Relaxed structures from a DFT study of an N vacancy near the interface of SiO2 on the polar faces of Al0.25Ga0.75N

They can include metastable forms and reference structures, such as a clean host or a free molecule. Learned potentials proposed many of the starting structures, and made any amorphous part.

A periodic cell (Al20Ga59H6N74O73Si33, charge +2, net moment 1 μB), relaxed in r2SCAN:
265
Lattice="11.4786 0 0 -0.4415 11.4701 0 0.8757 -0.6175 24.9292" pbc="T T T"
N 8.518 7.079 0.441
N 2.287 8.851 0.411
N 3.364 5.81 0.632
N 4.559 11.05 0.614
N 9.461 4.119 0.695
N 6.288 4.867 0.703
N 0.204 6.441 0.671
O 5.568 7.922 0.664
N 1.857 0.438 0.821
N 10.351 1.089 0.849
N 7.226 1.881 0.844
N 1.062 3.403 0.795
N 10.734 9.549 0.783
N 7.753 10.266 0.791
N 4.15 2.71 0.913
Ga 10.339 7.688 1.214
Ga 6.765 0.065 1.339
Ga 3.687 0.887 1.329
Ga 11.209 4.704 1.35
Ga 8.079 5.336 1.339
Ga 1.941 7.045 1.262
Ga 7.395 8.47 1.336
Ga 3.976 9.365 1.263
Al 1.018 10.089 1.258
Al 0.567 1.662 1.416
Ga 9.019 2.346 1.403
Ga 2.816 4.016 1.358
Al 5.065 6.143 1.353
Al 9.462 10.828 1.39
Ga 5.921 3.14 1.496
N 5.037 6.22 3.226
N 1.986 7.015 3.228
N 10.284 7.71 3.179
N 7.187 8.457 3.233
N 4.116 9.203 3.189
N 1.103 9.986 3.161
N 6.775 0.074 3.274
N 3.719 0.858 3.272
N 0.616 1.648 3.276
N 8.981 2.389 3.327
N 2.822 4.014 3.295
N 11.187 4.69 3.271
N 8.053 5.425 3.261
N 9.44 10.782 3.26
N 5.918 3.203 3.39
Ga 1.935 0.334 3.875
Ga 10.33 1.107 3.928
Ga 4.122 2.665 3.939
Ga 1.051 3.432 3.932
Ga 9.422 4.18 3.943
Al 6.33 4.963 3.937
Al 3.274 5.751 3.894
Ga 0.177 6.479 3.882
Ga 8.545 7.204 3.919
Al 5.445 7.978 3.865
Al 2.373 8.758 3.882
Ga 10.781 9.499 3.853
Ga 7.669 10.272 3.92
Ga 4.575 11.031 3.921
Ga 7.216 1.864 3.969
N 1.937 0.341 5.805
N 10.325 1.106 5.848
N 6.33 4.973 5.811
N 3.245 5.759 5.784
N 0.196 6.452 5.835
N 8.536 7.241 5.846
N 5.423 8.027 5.758
N 2.409 8.742 5.788
N 10.78 9.51 5.789
N 7.195 1.835 5.889
N 4.117 2.653 5.864
N 1.007 3.444 5.853
N 9.454 4.206 5.868
N 7.628 10.306 5.857
N 4.6 11.007 5.865
Al 1.938 6.984 6.422
Al 6.769 0.085 6.489
Ga 3.697 0.844 6.48
Ga 0.621 1.625 6.479
Ga 8.987 2.389 6.468
Ga 5.9 3.184 6.497
Ga 2.788 3.963 6.461
Al 11.196 4.695 6.459
Ga 8.089 5.456 6.531
Ga 5.016 6.247 6.515
Ga 10.317 7.745 6.473
Ga 7.183 8.504 6.507
Al 4.145 9.254 6.455
Ga 1.059 10.034 6.462
Ga 9.44 10.777 6.457
N 11.191 4.671 8.334
N 1.936 6.964 8.311
N 6.763 0.106 8.375
N 3.675 0.889 8.423
N 0.655 1.58 8.412
N 8.981 2.383 8.376
N 5.868 3.227 8.438
N 2.815 3.923 8.386
N 10.288 7.774 8.407
N 4.181 9.233 8.358
N 1.073 10.096 8.416
N 9.446 10.766 8.381
N 8.041 5.443 8.469
N 5.064 6.248 8.493
N 7.139 8.481 8.456
Ga 2.384 8.759 8.933
Ga 10.315 1.101 8.987
Ga 7.21 1.908 9.035
Al 4.118 2.678 8.95
Ga 1.035 3.394 9.05
Ga 9.425 4.166 9.032
Ga 3.274 5.69 9.045
Ga 0.13 6.465 8.956
Ga 7.665 10.284 9.012
Ga 4.561 11.045 9.038
Al 1.962 0.371 9.061
Al 6.323 4.951 9.145
Ga 8.524 7.241 9.113
Ga 10.786 9.541 9.095
Al 5.425 8.012 9.159
N 4.086 2.731 10.781
N 10.302 1.121 10.884
N 9.433 4.107 10.937
N 0.158 6.492 10.874
N 2.364 8.689 10.863
N 7.698 10.293 10.922
N 1.995 0.395 11.005
N 7.251 1.918 10.979
N 0.992 3.314 10.989
N 3.203 5.726 11.022
N 8.54 7.246 11.046
N 4.53 11.028 11.019
N 6.313 4.935 11.099
N 5.344 8.084 11.141
N 10.833 9.583 11.085
Al 1.876 6.958 11.221
Ga 6.795 0.113 11.525
Ga 3.807 1.011 11.534
Ga 11.197 4.677 11.54
Al 0.552 1.542 11.575
Al 9.02 2.371 11.565
Ga 5.816 3.085 11.592
Ga 1.184 10.059 11.609
Ga 9.436 10.834 11.562
Ga 2.75 3.894 11.663
Ga 8.159 5.412 11.672
Ga 7.221 8.54 11.69
Al 3.944 9.341 11.667
Ga 4.975 6.221 11.81
Ga 10.332 7.744 11.756
O 5.045 1.975 13.041
O 2.635 9.768 13.118
O 11.709 0.952 13.189
H 2.799 3.783 13.18
O 6.933 -0.073 13.294
O 9.303 2.132 13.254
O 11.371 5.157 13.275
H 10.534 7.859 13.27
O 8.674 5.275 13.39
O 7.53 8.907 13.456
O 4.973 6.068 13.634
O 9.084 11.034 13.727
Si 10.29 1.082 13.966
Si 7.499 10.402 14.038
Si 10.063 5.248 14.204
O 3.228 7.708 14.617
Si 5.177 2.275 14.657
Si 2.971 9.293 14.694
O 6.346 3.426 14.773
O 4.374 10.048 14.897
Si 4.108 6.374 14.961
O 3.708 2.715 15.172
O 10.121 4.001 15.224
O 2.973 5.234 15.221
O 10.075 6.554 15.204
O 10.603 1.455 15.505
O 5.599 1.016 15.568
O 6.917 10.47 15.558
O 1.123 3.239 15.665
Si 2.653 3.76 15.813
Si 5.369 10.912 15.836
O 7.721 5.602 15.918
O 1.875 9.568 15.859
Si 11.04 2.956 16.009
Si 7.081 4.088 16.071
O 4.999 6.603 16.341
Si 8.919 6.677 16.309
O 8.609 8.275 16.546
O 8.094 3.02 16.743
O 10.891 9.666 16.683
O 5.878 4.285 17.151
Si 0.941 9.407 17.191
O 4.897 10.54 17.333
O 2.896 3.829 17.39
Si 9.438 9.402 17.377
O 10.593 3.074 17.578
Si 5.535 5.78 17.669
O 8.567 10.748 17.656
O 9.424 6.205 17.783
O 1.054 7.948 17.944
Si 9.036 2.981 18.069
O 1.384 10.537 18.295
O 6.863 6.285 18.521
O 4.325 5.66 18.731
Si 3.069 4.632 18.754
Si 5.342 -0.453 18.868
O 8.848 1.61 18.883
Si 8.374 5.777 18.938
O 9.839 8.934 18.891
Si 8.426 0.069 18.965
O 4.405 0.868 19.041
O 1.763 5.552 19.045
O 8.538 4.168 19.077
O 6.849 -0.028 19.197
Si 1.34 7.088 19.308
Si 1.654 -0.378 19.818
O 3.342 3.432 19.796
O 4.445 9.73 19.782
O 2.066 1.173 20.024
Si 3.554 1.853 20.026
O 2.574 7.815 20.071
Si 9.888 9.865 20.225
O 8.851 6.45 20.343
O 11.523 6.98 20.315
O 8.617 10.841 20.294
O 11.178 10.828 20.307
Si 3.269 9.119 20.709
O 2.158 10.279 20.857
Si 10.109 7.17 21.06
O 4.412 1.89 21.404
O 9.844 8.733 21.373
O 5.695 -0.32 22.136
O 3.701 8.666 22.255
Si 5.241 1.169 22.547
O 10.103 6.56 22.615
O 5.358 4.29 23.13
O 2.898 5.122 23.176
O 1.451 7.458 23.248
O 6.462 1.982 23.288
O 11.613 4.284 23.305
O 10.18 1.941 23.355
O 7.421 6.089 23.401
O 1.441 0.854 23.457
O 8.979 4.306 23.464
O 5.026 6.843 23.534
Si 2.671 8.448 23.516
O 7.901 8.373 23.531
O 10.074 10.267 23.513
O 7.952 -0.54 23.639
Ga 1.249 5.684 23.644
O 2.024 9.932 23.624
Ga 5.809 10.224 23.563
O 4.068 0.788 23.692
Ga 6.947 3.738 23.724
Si 9.033 6.008 23.661
Ga 11.175 0.485 23.803
Si 10.383 3.437 23.846
Si 4.348 5.33 23.754
Si 6.528 7.424 23.811
Si 2.686 0.015 23.991
Si 8.6 9.823 23.951
H 8.044 1.228 24.749
H 1.927 2.767 24.7
H 11.563 8.977 24.688
H 5.102 2.096 24.829

A periodic cell (Al20Ga59H6N74O73Si33, net moment 1 μB), relaxed in r2SCAN:
265
Lattice="11.4786 0 0 -0.4415 11.4701 0 0.8757 -0.6175 24.9292" pbc="T T T"
N 2.104 8.893 0.363
N 8.515 7.171 0.461
O 5.682 7.795 0.602
N 4.551 10.962 0.637
N 9.385 4.167 0.679
N 6.225 4.883 0.721
N 3.306 5.738 0.677
N 0.179 6.464 0.691
N 1.829 0.426 0.84
N 7.188 1.876 0.85
N 1.021 3.418 0.836
N 10.682 9.598 0.837
N 7.769 10.342 0.84
N 10.345 1.158 0.916
N 4.11 2.685 0.936
Ga 8.011 5.409 1.242
Ga 10.315 7.72 1.218
Ga 6.717 0.057 1.336
Ga 3.709 0.827 1.294
Ga 11.145 4.725 1.324
Al 5.018 6.183 1.349
Ga 1.954 7.088 1.252
Ga 7.359 8.528 1.337
Ga 3.919 9.248 1.322
Al 0.971 10.098 1.29
Al 0.568 1.683 1.448
Ga 8.971 2.402 1.394
Ga 2.781 3.995 1.397
Ga 5.885 3.161 1.485
Al 9.45 10.896 1.45
N 8.02 5.468 3.232
N 10.259 7.741 3.202
N 1.075 10.004 3.201
N 6.75 0.108 3.298
N 3.7 0.879 3.279
N 0.607 1.668 3.313
N 8.952 2.425 3.339
N 2.797 4.029 3.337
N 11.154 4.711 3.273
N 5.004 6.25 3.251
N 1.954 7.04 3.259
N 7.147 8.502 3.251
N 4.079 9.272 3.348
N 9.421 10.821 3.317
N 5.892 3.225 3.399
Ga 1.93 0.352 3.88
Ga 10.307 1.152 3.931
Ga 4.101 2.677 3.932
Ga 1.021 3.463 3.934
Ga 9.379 4.227 3.915
Al 6.305 4.995 3.91
Al 3.25 5.779 3.894
Ga 0.154 6.5 3.868
Ga 8.507 7.232 3.898
Al 5.402 8.016 3.878
Al 2.351 8.78 3.918
Ga 10.757 9.521 3.867
Ga 7.635 10.305 3.925
Ga 4.552 11.062 3.948
Ga 7.19 1.891 3.962
N 1.924 0.361 5.826
N 6.314 4.991 5.809
N 3.225 5.78 5.803
N 0.173 6.469 5.849
N 8.514 7.264 5.848
N 5.411 8.041 5.79
N 2.377 8.758 5.839
N 10.758 9.532 5.814
N 10.307 1.135 5.865
N 7.18 1.859 5.901
N 4.101 2.672 5.877
N 0.986 3.466 5.869
N 9.431 4.233 5.865
N 7.607 10.329 5.88
N 4.587 11.043 5.914
Al 11.172 4.715 6.449
Al 1.914 6.997 6.427
Al 4.129 9.278 6.448
Ga 9.418 10.802 6.45
Al 6.754 0.112 6.496
Ga 3.684 0.868 6.487
Ga 0.606 1.646 6.471
Ga 8.968 2.419 6.456
Ga 5.885 3.205 6.486
Ga 2.773 3.982 6.452
Ga 8.069 5.479 6.514
Ga 5.002 6.264 6.506
Ga 10.295 7.76 6.461
Ga 7.167 8.523 6.505
Ga 1.038 10.054 6.467
N 11.177 4.683 8.336
N 1.924 6.972 8.33
N 6.757 0.125 8.392
N 3.664 0.906 8.444
N 0.644 1.595 8.417
N 8.97 2.4 8.377
N 5.859 3.242 8.445
N 2.807 3.935 8.391
N 10.272 7.785 8.409
N 4.174 9.246 8.37
N 1.058 10.113 8.432
N 9.433 10.785 8.387
N 8.03 5.457 8.469
N 5.056 6.259 8.504
N 7.13 8.495 8.47
Ga 0.113 6.477 8.945
Ga 2.376 8.774 8.917
Ga 10.304 1.119 8.977
Ga 7.203 1.926 9.031
Al 4.112 2.693 8.951
Ga 1.029 3.409 9.036
Ga 9.412 4.18 9.02
Ga 3.27 5.698 9.039
Ga 7.654 10.298 9.007
Ga 4.554 11.058 9.03
Al 1.951 0.388 9.053
Al 6.316 4.963 9.139
Ga 8.511 7.251 9.108
Ga 10.77 9.552 9.077
Al 5.416 8.021 9.156
N 4.086 2.74 10.79
N 10.302 1.131 10.883
N 9.434 4.112 10.932
N 0.152 6.5 10.87
N 2.359 8.7 10.857
N 7.693 10.3 10.924
N 1.991 0.401 11.005
N 7.255 1.926 10.984
N 0.996 3.322 10.982
N 3.202 5.733 11.03
N 4.531 11.032 11.023
N 6.317 4.94 11.103
N 8.537 7.248 11.05
N 10.822 9.587 11.078
Al 1.873 6.966 11.192
N 5.342 8.085 11.155
Ga 6.792 0.121 11.528
Ga 3.806 1.011 11.518
Ga 11.199 4.682 11.519
Ga 9.432 10.843 11.54
Al 0.553 1.556 11.563
Al 9.022 2.38 11.565
Ga 5.82 3.09 11.59
Ga 1.172 10.061 11.561
Ga 2.747 3.903 11.667
Ga 8.164 5.414 11.67
Ga 10.329 7.749 11.748
Ga 7.22 8.547 11.685
Al 3.943 9.344 11.668
Ga 4.976 6.22 11.812
O 5.071 1.96 13.04
O 2.706 9.733 13.121
O 11.727 0.983 13.186
H 2.797 3.792 13.187
O 6.96 -0.066 13.298
O 9.312 2.141 13.259
O 11.402 5.131 13.262
H 10.541 7.859 13.261
O 8.706 5.241 13.384
O 7.554 8.913 13.451
O 4.996 6.002 13.64
O 9.111 11.042 13.725
Si 10.308 1.093 13.961
Si 7.531 10.408 14.033
Si 10.099 5.224 14.192
O 3.278 7.657 14.623
Si 5.217 2.234 14.655
Si 3.037 9.245 14.684
O 6.403 3.369 14.779
O 4.447 9.981 14.91
Si 4.156 6.329 14.979
O 3.748 2.685 15.165
O 10.18 3.995 15.236
O 10.109 6.542 15.173
O 3.026 5.199 15.296
O 10.633 1.45 15.503
O 5.611 0.969 15.573
O 6.971 10.469 15.561
O 1.174 3.216 15.712
O 1.927 9.522 15.829
Si 2.713 3.712 15.861
O 7.77 5.562 15.895
Si 5.415 10.87 15.852
Si 11.084 2.94 16.026
Si 7.141 4.046 16.067
O 5.067 6.573 16.343
Si 8.964 6.643 16.292
O 8.65 8.239 16.542
O 10.953 9.599 16.649
O 8.153 2.985 16.751
O 5.939 4.25 17.142
Si 1.004 9.352 17.168
O 4.957 10.475 17.344
O 3 3.718 17.433
Si 9.502 9.362 17.361
O 10.639 3.042 17.593
O 8.646 10.718 17.643
Si 5.611 5.746 17.667
O 9.493 6.145 17.742
O 1.138 7.895 17.922
Si 9.083 2.945 18.09
O 1.456 10.51 18.23
O 6.943 6.262 18.492
O 4.417 5.604 18.737
Si 3.181 4.55 18.786
O 8.892 1.565 18.888
Si 8.454 5.761 18.928
O 9.917 8.892 18.862
Si 4.964 10.958 18.884
Si 8.497 0.011 18.972
O 4.501 0.833 19.011
O 1.873 5.482 19.015
O 8.596 4.147 19.082
O 6.922 -0.108 19.192
Si 1.435 7.018 19.286
Si 1.715 -0.392 19.752
O 3.499 3.376 19.848
O 4.482 9.696 19.81
O 2.167 1.144 19.974
O 2.661 7.758 20.038
Si 3.674 1.78 20.058
Si 9.994 9.834 20.193
O 11.213 10.884 20.172
O 8.935 6.498 20.28
O 11.611 6.86 20.258
O 8.683 10.757 20.283
Si 3.292 9.075 20.73
O 2.152 10.213 20.792
Si 10.228 7.118 21.044
O 10.102 8.71 21.33
O 4.511 1.689 21.428
O 5.744 -0.518 22.253
O 3.636 8.645 22.282
Si 5.319 0.982 22.628
O 10.132 6.462 22.554
O 5.362 4.214 23.187
O 1.417 7.386 23.164
O 6.481 1.879 23.332
O 11.498 4.289 23.303
O 2.799 4.886 23.256
O 7.398 6.366 23.263
O 10.148 1.957 23.363
O 8.768 4.177 23.388
O 1.519 0.969 23.505
Si 2.553 8.453 23.524
O 1.905 9.955 23.547
O 4.797 6.698 23.582
Si 8.967 6.737 23.643
O 8.725 8.337 23.565
Ga 5.955 9.87 23.556
O 10.258 10.431 23.556
O 7.589 10.743 23.566
O 4.104 0.68 23.735
Ga 7.005 3.671 23.693
Ga 1.186 5.631 23.657
Si 10.197 3.5 23.793
Si 4.256 5.156 23.809
Si 6.228 7.416 23.797
Ga 11.253 0.647 23.867
Si 2.676 -0.005 24.009
Si 8.833 9.872 23.993
H 1.911 2.768 24.74
H 11.519 9.071 24.744
H 7.997 1.236 24.753
H 5.06 2.106 24.85

A periodic cell (Al20Ga59H6N74O73Si33, net moment 1 μB), relaxed in r2SCAN:
265
Lattice="11.4786 0 0 -0.4415 11.4701 0 0.8757 -0.6175 24.9292" pbc="T T T"
N 2.275 8.844 0.381
N 8.509 7.208 0.475
N 4.624 11.078 0.593
N 9.426 4.182 0.667
N 6.262 4.908 0.724
N 3.327 5.768 0.714
N 0.182 6.466 0.701
O 5.421 7.845 0.719
N 1.89 0.44 0.846
N 7.242 1.912 0.84
N 1.054 3.42 0.829
N 10.763 9.602 0.828
N 7.8 10.351 0.809
N 10.387 1.157 0.904
N 4.16 2.725 0.946
Ga 10.328 7.74 1.236
Ga 4.024 9.361 1.219
Ga 3.749 0.885 1.326
Ga 11.172 4.723 1.336
Ga 8.052 5.424 1.252
Ga 1.928 7.05 1.278
Ga 7.339 8.553 1.343
Al 1.053 10.095 1.287
Ga 6.801 0.102 1.354
Ga 9.027 2.417 1.395
Ga 2.805 4.003 1.404
Al 5.035 6.126 1.425
Al 9.499 10.89 1.429
Al 0.602 1.682 1.454
Ga 5.939 3.182 1.493
N 8.05 5.467 3.236
N 10.287 7.743 3.206
N 4.116 9.233 3.199
N 1.117 10.003 3.189
N 6.788 0.108 3.294
N 3.738 0.875 3.284
N 0.639 1.665 3.312
N 8.988 2.424 3.335
N 2.823 4.022 3.34
N 11.185 4.709 3.276
N 5.026 6.232 3.29
N 1.985 7.032 3.257
N 7.169 8.505 3.254
N 9.454 10.816 3.297
N 5.927 3.226 3.402
Ga 1.96 0.35 3.887
Ga 10.337 1.145 3.934
Ga 4.137 2.679 3.948
Ga 1.047 3.457 3.947
Ga 9.41 4.225 3.928
Al 6.344 4.987 3.938
Al 3.269 5.765 3.92
Ga 0.174 6.498 3.884
Ga 8.534 7.233 3.906
Al 5.435 8.007 3.876
Al 2.388 8.775 3.89
Ga 10.791 9.523 3.87
Ga 7.674 10.303 3.934
Ga 4.588 11.041 3.923
Ga 7.226 1.894 3.972
N 1.949 0.357 5.824
N 6.34 4.987 5.824
N 3.244 5.772 5.814
N 5.426 8.044 5.778
N 2.416 8.756 5.808
N 10.787 9.53 5.812
N 10.331 1.129 5.864
N 7.203 1.854 5.904
N 4.127 2.667 5.883
N 1.008 3.461 5.876
N 9.456 4.229 5.873
N 0.198 6.466 5.852
N 8.536 7.261 5.851
N 7.635 10.327 5.88
N 4.611 11.023 5.883
Al 1.938 6.999 6.43
Al 6.776 0.104 6.494
Ga 3.71 0.858 6.487
Ga 0.628 1.64 6.482
Ga 8.993 2.413 6.467
Ga 5.909 3.201 6.502
Ga 2.793 3.974 6.468
Al 11.196 4.712 6.463
Ga 8.095 5.477 6.53
Ga 5.023 6.262 6.515
Ga 10.317 7.759 6.47
Ga 7.188 8.521 6.507
Al 4.152 9.271 6.459
Ga 1.068 10.048 6.466
Ga 9.445 10.798 6.461
N 11.195 4.68 8.346
N 1.939 6.973 8.327
N 6.769 0.12 8.386
N 3.681 0.899 8.439
N 0.661 1.59 8.423
N 8.988 2.397 8.384
N 2.822 3.931 8.401
N 10.289 7.781 8.415
N 4.19 9.242 8.369
N 1.078 10.108 8.428
N 9.449 10.781 8.394
N 5.875 3.238 8.453
N 8.046 5.453 8.48
N 5.071 6.258 8.507
N 7.144 8.492 8.47
Ga 2.391 8.771 8.929
Ga 10.321 1.115 8.987
Ga 7.218 1.919 9.036
Al 4.126 2.687 8.956
Ga 1.042 3.402 9.049
Ga 9.429 4.177 9.032
Ga 3.282 5.699 9.046
Ga 0.132 6.475 8.957
Ga 7.668 10.294 9.011
Ga 4.569 11.053 9.039
Al 1.967 0.381 9.061
Al 6.329 4.962 9.147
Ga 8.527 7.25 9.116
Ga 10.788 9.547 9.086
Al 5.432 8.019 9.162
N 4.095 2.734 10.792
N 10.31 1.128 10.892
N 9.443 4.109 10.943
N 0.166 6.495 10.883
N 2.371 8.697 10.863
N 7.7 10.296 10.929
N 1.997 0.397 11.012
N 7.264 1.92 10.987
N 1.002 3.316 10.994
N 3.21 5.731 11.032
N 4.539 11.028 11.025
N 6.323 4.937 11.109
N 8.546 7.245 11.057
N 10.831 9.581 11.084
Al 1.886 6.966 11.216
N 5.353 8.082 11.155
Ga 6.798 0.116 11.533
Ga 3.812 1.007 11.533
Ga 11.208 4.68 11.533
Ga 9.441 10.836 11.54
Al 0.56 1.548 11.577
Al 9.028 2.375 11.57
Ga 5.828 3.085 11.588
Ga 1.181 10.056 11.589
Ga 2.758 3.899 11.664
Ga 8.168 5.411 11.673
Ga 7.228 8.542 11.692
Al 3.954 9.341 11.672
Ga 4.982 6.22 11.814
Ga 10.339 7.747 11.755
O 5.075 1.945 13.035
O 2.709 9.731 13.127
O 11.717 0.974 13.199
H 2.805 3.791 13.183
O 6.943 -0.077 13.305
O 9.303 2.132 13.265
O 11.383 5.125 13.281
H 10.533 7.847 13.271
O 8.683 5.237 13.394
O 7.54 8.906 13.463
O 4.981 6.029 13.645
O 9.094 11.034 13.747
Si 10.294 1.08 13.969
Si 7.513 10.401 14.044
Si 10.074 5.22 14.203
Si 5.196 2.225 14.648
O 3.238 7.657 14.657
Si 3.006 9.247 14.695
O 6.366 3.373 14.785
Si 4.126 6.328 14.978
O 4.41 9.979 14.952
O 3.711 2.66 15.127
O 10.145 3.992 15.249
O 10.077 6.536 15.189
O 2.997 5.186 15.259
O 10.608 1.441 15.513
O 5.592 0.972 15.581
O 6.94 10.46 15.57
O 1.14 3.21 15.699
Si 2.683 3.698 15.815
O 1.865 9.535 15.811
O 7.731 5.557 15.906
Si 5.39 10.874 15.872
Si 11.053 2.933 16.029
Si 7.106 4.039 16.076
Si 8.923 6.641 16.297
O 5.023 6.553 16.355
O 8.603 8.237 16.537
O 10.883 9.647 16.644
O 8.121 2.976 16.754
Si 0.934 9.365 17.142
O 5.91 4.233 17.159
O 2.999 3.7 17.381
Si 9.44 9.37 17.357
O 4.931 10.505 17.373
O 10.608 3.032 17.599
Si 5.56 5.726 17.679
O 8.571 10.713 17.66
O 9.441 6.152 17.756
O 1.018 7.89 17.867
Si 9.051 2.936 18.093
O 1.417 10.487 18.234
O 6.886 6.245 18.515
Si 3.097 4.548 18.728
O 4.354 5.579 18.739
O 8.854 1.56 18.9
O 1.774 5.471 18.893
Si 8.403 5.75 18.934
O 9.86 8.883 18.852
Si 4.921 10.959 18.92
Si 8.445 0.01 18.994
O 4.454 0.831 19.077
O 8.558 4.138 19.083
O 6.874 -0.097 19.24
Si 1.344 6.999 19.207
Si 1.673 -0.441 19.764
O 3.325 3.379 19.81
O 4.433 9.674 19.816
O 2.609 7.719 19.911
O 2.113 1.093 20.02
Si 3.582 1.805 20.059
O 11.567 6.839 20.246
Si 9.944 9.816 20.187
O 11.168 10.858 20.172
O 8.885 6.476 20.295
O 8.641 10.747 20.296
Si 3.232 8.992 20.677
O 2.091 10.129 20.794
Si 10.184 7.1 21.041
O 10.064 8.691 21.32
O 4.414 1.875 21.438
O 5.72 -0.313 22.144
O 3.551 8.444 22.198
Si 5.278 1.167 22.58
O 10.095 6.455 22.561
O 5.356 4.246 23.194
O 2.931 5.339 23.231
O 6.49 1.971 23.302
O 10.247 1.963 23.343
O 11.582 4.306 23.301
O 1.276 7.519 23.314
O 8.827 4.138 23.369
O 7.405 6.243 23.427
O 5.889 8.511 23.375
O 1.557 0.945 23.491
O 8.67 8.343 23.526
Si 2.575 8.434 23.511
O 7.703 10.853 23.516
O 2.095 9.979 23.57
Ga 5.972 10.303 23.557
O 10.315 10.385 23.56
O 4.135 0.793 23.741
Ga 7.045 3.746 23.684
Ga 1.189 5.711 23.67
Si 8.955 6.767 23.668
Si 10.266 3.504 23.778
Ga 11.293 0.616 23.856
Si 4.392 5.33 23.851
Si 6.023 7.031 23.853
Si 2.747 0.035 24.023
Si 8.858 9.867 23.959
H 8.069 1.275 24.743
H 1.928 2.758 24.734
H 11.585 9.04 24.733
H 5.109 2.141 24.861
